Calculated properties

Nb1 Ni1 Ta1 in P4/nmm
functional: DFT (PBEsol)
density of states within about 0.2 eV of the Fermi level: 0.854 states/eV per atom
shear modulus (Hill average): 67.86 GPa
Young's modulus (Hill average): 183.7 GPa
elastic constant C11: 282.5 GPa
elastic constant C12: 185.4 GPa
elastic constant C13: 154.5 GPa

As1 Lu4 Te3 in Cmmm, same cell size and shape as Sc4AsTe3
functional: DFT (PBEsol)
density of states within about 0.2 eV of the Fermi level: 0.344 states/eV per atom

ScRhGe in P-62m, -1.6% uniaxial strain along [11-20]
functional: hybrid DFT (HSE06)
density of states within about 0.2 eV of the Fermi level: 0.248 states/eV per atom
energy relative to the unstrained cell: 2.950 meV/atom
uniaxial stress, positive in tension: -3.686 GPa

ScZrBi in I4/mmm
functional: revTPSS
density of states within about 0.2 eV of the Fermi level: 1.058 states/eV per atom

Nb1 Ni7 in Fm-3m
functional: LDA (VWN)
density of states within about 0.2 eV of the Fermi level: 1.333 states/eV per atom
largest spin moment on one atom: 0.000 μB

Co2 W1 in C2/m, P = 3 GPa
functional: hybrid DFT (HSE06)
density of states within about 0.2 eV of the Fermi level: 0.583 states/eV per atom

Pt3 Sc4 Zn1 in P4/mmm, under biaxial strain of -0.8% in the (001) plane
functional: SG4
density of states within about 0.2 eV of the Fermi level: 0.582 states/eV per atom
mean in-plane stress, positive in tension: -1.647 GPa

HgO (mercuric oxide) in R3m, same cell size and shape as CdO
functional: DFT (PBEsol)
density of states within about 0.2 eV of the Fermi level: 0.109 states/eV per atom

Fe5 Pt3 in I-4m2, P = 1.5 GPa
functional: MS1
density of states within about 0.2 eV of the Fermi level: 0.631 states/eV per atom
spin polarisation near the Fermi level: -61.89 %
largest spin moment on one atom: 3.116 μB

Mn3Ir in Pm-3m
functional: hybrid DFT (HSE06)
density of states within about 0.2 eV of the Fermi level: 0.302 states/eV per atom
spin polarisation near the Fermi level: -38.86 %
largest spin moment on one atom: 4.211 μB
expt.: ordered moment = 2.6 μB (L12 (AuCu3 type), for Mn)

B4 V3 in Immm, uniaxial [001] strain of -3%
functional: DFT (r2SCAN)
density of states within about 0.2 eV of the Fermi level: 0.379 states/eV per atom
energy relative to the unstrained cell: 16.04 meV/atom
uniaxial stress, positive in tension: -20.47 GPa

C1 Ge1 Si1 in I-4m2, under biaxial strain of +3% in the (001) plane
functional: DFT (PBEsol)
density of states within about 0.2 eV of the Fermi level: 0.142 states/eV per atom
energy relative to the unstrained cell: 10.53 meV/atom
mean in-plane stress, positive in tension: 3.915 GPa

C2 Cu1 Sc2 in C2/m, uniaxial [001] strain of -1%
functional: DFT (PBEsol)
density of states within about 0.2 eV of the Fermi level: 0.457 states/eV per atom
energy relative to the unstrained cell: 0.294 meV/atom
uniaxial stress, positive in tension: -0.885 GPa

Rh2 W1 in I4/mmm
functional: HSE12s
density of states within about 0.2 eV of the Fermi level: 0.515 states/eV per atom
mean Fermi velocity: 7.383 10⁵ m/s
shear modulus (Hill average): 148.3 GPa
Young's modulus (Hill average): 382.4 GPa
elastic constant C11: 571.5 GPa
elastic constant C12: 147.9 GPa

Fe2 Se4 Sr1 in I4/m, under biaxial strain of +0.8% in the (001) plane
functional: DFT (r2SCAN)
density of states within about 0.2 eV of the Fermi level: 0.476 states/eV per atom
spin polarisation near the Fermi level: 87.09 %
largest spin moment on one atom: 2.841 μB

Co6 Fe1 Ni1 Pd2 in Amm2
functional: GAM
density of states within about 0.2 eV of the Fermi level: 0.892 states/eV per atom
spin polarisation near the Fermi level: -71.38 %
largest spin moment on one atom: 2.953 μB